First-principles data

scheelite SrWO4 in I41/a, uniaxial strain ε = -0.8% along [110]
functional: DFT-PBEsol
static dielectric constant κ: 9.5
experiment: unstrained SrWO4 (scheelite, I41/a): static permittivity 8.1 (ceramic, microwave frequency)

ZrGeO4 in Cmmm, +3% biaxial (001) strain at constant perpendicular cell length
functional: GAM
remark: doubtful
static dielectric constant κ: 66.7

Li2NaTaS4 in P-42m, +4.5% biaxial (001) strain at constant perpendicular cell length
functional: DFT-r2SCAN
static dielectric constant κ: 3.7

wurtzite-kesterite Ag2ZnSiS4, +3% (010) biaxial strain
functional: DFT-PBEsol
static dielectric constant κ: 10.0

AgCdPO4 in I-4, on the lattice of NaCdPO4
functional: DFT-r2SCAN
static dielectric constant κ: 8.6

Rb2AgRhH6 in P-3m1, -4.5% biaxial strain in the (0001) plane, other dimensions held
functional: DFT-PBEsol
static dielectric constant κ: 8.1

TeSeO6 in R-3
functional: DFT-PBEsol
remark: doubtful
static dielectric constant κ: 19.0

Rb2KTeH in P4/mmm, uniaxial strain ε = +1% along [100]
functional: SG4
static dielectric constant κ: 14.2

LaY2LuO6 in P3m1
functional: DFT-PBEsol
static dielectric constant κ: 21.9

SrCu2SiS4 in I-42m, +3.6% biaxial (001) strain at constant perpendicular cell length
functional: r²SCAN+D3(BJ)-ATM
static dielectric constant κ: 12.1

LiTaIrAl in F-43m, +1.5% (001) biaxial strain
functional: r²SCAN+D3(BJ)
static dielectric constant κ: 31.3

FrInSe2 in R-3m
functional: DFT-PBEsol
remark: doubtful
static dielectric constant κ: 16.4

CsRbLi2Se2 in P4mm
functional: SG4
static dielectric constant κ: 8.9

BaYF5 in P4/mmm, -2.25% biaxial (001) strain at constant perpendicular cell length
functional: DFT-PBEsol
static dielectric constant κ: 11.1

NaLiBaSnO4 in I-4
functional: DFT-PBEsol
static dielectric constant κ: 10.9

LaSc5O9 in Cm, -1.6% uniaxial strain along [010]
functional: DFT-PBEsol
static dielectric constant κ: 23.1

PbSi4C5 in I-4m2
functional: DFT-PBEsol
remark: doubtful
static dielectric constant κ: 12.6

Ti2Pt2GeSi in P-4m2
functional: DFT-PBEsol
remark: doubtful
static dielectric constant κ: 23.5

LiAg2NbSe2S2 in P2
functional: DFT-PBEsol
static dielectric constant κ: 5.4

K4H2O2BrCl in Pm
functional: DFT-PBEsol
static dielectric constant κ: 6.8

BeCuP in F-43m
functional: DFT-PBEsol
static dielectric constant κ: 20.7

MgCu2SiS3Se in Cm
functional: DFT-PBEsol
static dielectric constant κ: 9.6

ZnCdCl4 in P2221
functional: DFT-PBEsol
static dielectric constant κ: 5.9

Na2HgSe2 in I4/mmm, +1.6% biaxial strain in the (001) plane
functional: DFT-PBEsol
static dielectric constant κ: 8.1